formula & space group & case & functional & remark & result \\
\hline
acetic acid adsorbed on β-Si3N4(0001) with 6.0 NH2 and 6.0 NH per nm² & - & coverage 0.67 per nm², intact & r2SCAN+rVV10 & - & deformation energy of the surface 0.17 eV; energy cost of distorting the adsorbate from its free geometry to its adsorbed geometry 0.18 eV; interaction energy (E_int) of the distorted fragments, adsorbate and surface -1.11 eV; nonlocal dispersion component of E_ads -0.18 eV \\
the reaction N2H4* → 2 NH2* on Rh(111) precovered with 3.0 CH2CHCH2 per nm² & - & 1.01 nm² cell & optB88-vdW//rev-vdW-DF2 & the same calculation in rev-vdW-DF2 missed its lab check on clean surfaces' barriers; any barrier to entering the layer is left out & apparent activation barrier, referenced to the gas-phase reactant -0.71 eV \\
amorphous indium gallium zinc oxide with an atomic ratio of In:Ga:Zn = 3:2:1 & - & O atom (bonded to 1 In and 2 Ga; 2.78 Å from the defect) at interstitial H (charge -1; as H on metal; nearest metals Ga at 1.6 Å, In at 2.5 Å, In at 2.7 Å, Ga at 3.2 Å and Ga at 3.3 Å) & r²SCAN & not checked against measurements; a learned potential made the glass; usually not the lowest form at this charge; includes a lasting rearrangement of the glass; without the cell's charged background, about 0.2 eV higher per unit of positive charge; with the core hole its sign may differ & initial-state chemical shift of the O 1s binding energy from its mean in the defect-free film -0.22 eV; initial-state ΔBE(O 1s) vs. the same atom without the defect -0.35 eV \\
Al9Ni2Sr & P6/mmm & r2SCAN structure & HSE & - & ballistic-limit conductance per cross-sectional area, current crossing the (0001) plane 0.424 ×10¹⁵ S/m²; ballistic-limit conductance per cross-sectional area, current crossing the (10-10) plane 0.346 ×10¹⁵ S/m²; ballistic-limit conductance per cross-sectional area, current crossing the (11-20) plane 0.345 ×10¹⁵ S/m²; ballistic-limit conductance per cross-sectional area, current crossing the (10-11) plane 0.415 ×10¹⁵ S/m² \\
bimolecular gas-phase exchange WCl6 + Zn(C2H5)2 → W(C2H5)Cl5 + Zn(C2H5)Cl & - & - & PBE0-D3(BJ)//ωB97X-D3(BJ) & not checked against measurements & ΔrH(298 K) -63.9 kJ mol⁻¹ \\
the gas-phase dissociative electron attachment e⁻ + nBuOH → nPr⁻ + CH2OH & - & parent molecule: 1-butanol & r2SCAN-D4//ωB97X-D3(BJ) & not checked against measurements & thermochemical threshold Eth(0 K) 3.46 eV \\
the second transition state in the aqueous cleavage of the Si-C bond of SiF-CH2 at a corner of the cage Si4(CH2)6, whose other corners bear H (a cluster model of SiC) by F⁻ & - & 3 further explicit waters, etchant at 1 mol/L, associative path; at this point: Si-C breaks and 2 H transfers & ωB97M-V/SMD//B3LYP-D4 & - & Si-C WBO (bond to leaving group) 0.10; IAO charge on the central Si atom 1.79 e; partial charge on the leaving carbon from intrinsic atomic orbital analysis -1.21 e \\
TiO2:Er (rutile, 2 Er_Ti + 1 V_O in 12 f.u.) & - & lowest arrangement found, stress-free, space group Pm, the ideal rutile cell's axes a ≤ b & GGA-PBEsol & not checked against measurements; the rutile cell can't hold a distortion that may lower it; functionals disagree on whether it's polar; its symmetry isn't settled; undoped rutile TiO2 comes out much too soft; includes local shifts around the defects & average polar displacement of Ti along a 0.044 Å; average b-axis polar displacement of titanium atoms 0.044 Å; average polar shift of Ti in the c direction 0.023 Å \\
amorphous indium gallium zinc oxide with an atomic ratio of In:Ga:Zn = 1:1:2 & - & O atom (bonded to 4 Zn; 2.63 Å from the defect) at an O vacancy holding one H (charge -1; as H on metal; the missing O was bonded to 1 In, 1 Ga and 2 Zn; nearest metals Zn at 2.0 Å, Ga at 2.0 Å, In at 2.1 Å, Zn at 2.3 Å and Zn at 3.4 Å) & r²SCAN & such values missed their lab check; a learned potential made the glass; it may ionize in a larger cell; metals trap two of the electrons, and in HSE06 such forms are almost never as stable as charge +1 & ¹⁷O quadrupolar coupling constant C_Q 3.61 MHz; EFG asymmetry parameter η 0.31 \\
reaction Co(tmeda)Cl2* → CoCl2* + tmeda* on Co/Si-terminated CoSi(100) & - & tmeda: tetramethylethylenediamine & optB88-vdW//rev-vdW-DF2 & the same calculation in rev-vdW-DF2 missed its lab check; no saddle, and the path may rise further & proposed-path barrier height above the adsorbed initial state 0.10 eV; E_max of the proposed path vs. gas-phase reactant -3.56 eV \\
Pca2₁ Hf0.5Zr0.5O2 with 6.25% Cd on cation sites, compensated by vacancies on 3.12% of O sites & - & stress-free, one quasi-random Hf15Zr15Cd2O62 cell, uniform polarization reversal with the polar and spacer layers swapping roles & LDA & the same calculation in r2SCAN+rVV10 missed its lab check; real films switch at far lower fields & intrinsic coercive field for forward switching, from the steepest slope of the energy path 9.4 MV/cm; intrinsic Ec from the steepest slope of the path (backward) 5.3 MV/cm \\
[Ru(C6H5O7)(H2O)3] dissolved in water & - & octahedral, doublet, ligand bound by 1 alcohol O and 2 carboxyl O, protonated at carboxyl O; ligand, in any protonation state: citrate & ωB97M-V/SMD//B3LYP-D4 with 12 explicit outer waters & - & Σq_IAO(outer H2O) 0.28 e \\
amorphous indium gallium zinc oxide with an atomic ratio of In:Ga:Zn = 5:1:3 & - & O atom (of a hydroxyl; neighbours In at 2.17 Å (which has 6 O), In at 2.24 Å (6 O), In at 2.34 Å (6 O); H at 0.973 Å; 0.97 Å from the defect) at an O vacancy holding two H (charge +2; as one H on metal and a hydroxyl; the missing O was bonded to 3 In and 1 Zn; nearest metals In at 2.0 Å, In at 2.5 Å, In at 2.6 Å, Zn at 2.6 Å and In at 3.6 Å) & r²SCAN & such values missed their lab check; a learned potential made the glass & ¹⁷O quadrupolar coupling constant C_Q -5.96 MHz; EFG asymmetry parameter η 0.34 \\
hydroxylated (101) surface of α-cristobalite SiO2, 4.9 OH nm⁻², all single silanols & - & reaction O-Sn(NMe2)3* + OH → O-Sn(NMe2)2(OH)* + NMe2 (ligand's substitution by a radical; following O-H* + Sn(NMe2)4 → O-Sn(NMe2)3* + HNMe2; the grafted Sn is bonded to one O of the surface), 1.63 nm² cell & rev-vdW-DF2//r2SCAN+rVV10 & not checked against measurements; an electron probably moves on adsorption; the surface has already gained unpaired spins & E_ads before reaction (negative = bound) -2.17 eV \\
Ti-site Rh in amorphous Ti38B25N37 & - & mean over sites & PBEsol on r2SCAN geometries & not checked against measurements; a learned potential made the glass; some hops differ from the host atom's; sites were chosen for an easy hop of the host's atom & defect-pair binding energy with a neighbouring V_Ti (positive: attractive, negative: repulsive) -0.27 eV; activation energy of the vacancy hop relative to that of Ti itself (difference in barriers minus vacancy binding) 0.47 eV \\
the reaction CHNH2* → NH2* + CH* on Co/Si-terminated CoSi2(110) & - & - & r2SCAN+rVV10//rev-vdW-DF2 & not checked against measurements & surface reaction energy ΔE, each adsorbate in its own cell -0.98 eV \\
O vacancy filled by one H in amorphous In-Ga-Zn oxide, In:Ga:Zn atomic ratio 3:1:1 & - & mean over 5 sites with 2 In + 2 Zn around the site & HSE & a learned potential made the glass; not checked against measurements & H incorporation energy per atom in the vacancy, referenced to H2 gas, charge 0 when empty and +1 when filled, Fermi level at the CBM (negative is favorable) -0.91 eV; H incorporation energy per atom in the vacancy, referenced to H2 gas, charge +2 when empty and +1 when filled, Fermi level at the CBM (negative is favorable) -0.37 eV \\
gaseous arsenic trichloride (AsCl3) & - & As atom (bonded to 3 Cl), isolated molecule & PBEsol ΔSCF on r2SCAN+rVV10 geometries & its lab check passed, but lacked some of these elements; its calibration, in a metal, may not carry over & As 3d5/2 core-electron binding energy (CEBE) relative to vacuum after calibration to a single measured line 51.28 eV \\
zirconium vacancy on the silicon/zirconium-terminated (001) face of C49-type ZrSi2 & - & ideal cut & PBEsol + transition-state theory with r2SCAN vibrations & the same calculation in r2SCAN missed its lab check on pure metals' adatoms; its lowest form is Si vacancy plus Si on Zr's site; a lower path may exist; a lower form of the defect may exist; may not be converged with the cell's size; this ideal face wouldn't be stable in equilibrium; an unusually large prefactor, for which the harmonic approximation is untested & log10 of the surface-defect hopping diffusivity in cm²/s at 300 °C, parallel to [100] -19.5; log10 of the surface-layer thickness–diffusivity product for mass transport (δD, cm^3 s^-1), 100 °C, along [100], at exact stoichiometry -46.6; log10 of the surface-layer thickness–diffusivity product for mass transport (δD, cm^3 s^-1), 300 °C, along [100], at exact stoichiometry -33.0; log10 of the surface-layer thickness–diffusivity product for mass transport (δD, cm^3 s^-1), 400 °C, along [100], at exact stoichiometry -29.3 \\
an isolated pair of neutral Ag and Pt atoms & - & lowest electronic state found, relative to the separate atoms & scalar-relativistic Hartree-Fock & not checked against measurements & energy relative to the separated atoms at R = 0.4 Å 8155.4 eV; energy relative to the separated atoms at R = 0.45 Å 5657.8 eV; energy relative to the separated atoms at R = 0.5 Å 4044.9 eV; energy relative to the separated atoms at R = 0.6 Å 2220.6 eV; energy relative to the separated atoms at R = 0.7 Å 1276.1 eV; energy relative to the separated atoms at R = 0.8 Å 746.2 eV \\
interstitial H in amorphous In-Ga-Zn oxide (In:Ga:Zn = 4:1:1) & - & mean over sites & DD-PBE0 & a learned potential made the glass; not checked against measurements & minimum activation energy for a single proton jump to another O, charge state +1 0.57 eV \\
alpha-Nb2C & Pnma & - & optB88-vdW//rev-vdW-DF2 & not checked against measurements & ΔGf(200 °C), harmonic approximation -0.516 eV per atom; ΔGf(300 °C), harmonic approximation -0.510 eV per atom; ΔGf(400 °C), harmonic approximation -0.505 eV per atom \\
Ru(0001), with a quarter layer of O in hcp hollows (2×2) & - & surface Ru atom (bonded to O and 9 Ru, and to F of the adsorbate; 1.2 Å below the adsorbate-free surface's top heavy atom; one of 3 alike) beside reacted SF4 (split into F3S (on Ru) and F (on Ru)), coverage 0.99 per nm² & r2SCAN ΔSCF on r2SCAN+rVV10 geometries & its lab check passed, but had no case like this; other products may be lower & ruthenium 3d5/2 electron binding energy below the Fermi level after calibration against a single experimental peak 280.22 eV; Ru 3d5/2 chemical shift referenced to the substrate's own Ru 3d5/2 line 0.23 eV; initial-state contribution to the substrate-referenced ruthenium 3d5/2 binding-energy shift 0.28 eV; final-state relaxation term in BE(Ru 3d5/2) − BE(substrate Ru 3d5/2) -0.05 eV \\
gaseous IrMeF3 & - & name: trifluoro(methyl)iridium & ωB97X-D3(BJ) & a ground state's spin is unsure & minimum Hirshfeld spin population on any F atom 0.22; maximum Hirshfeld net spin (α − β) at any one fluorine centre 0.25 \\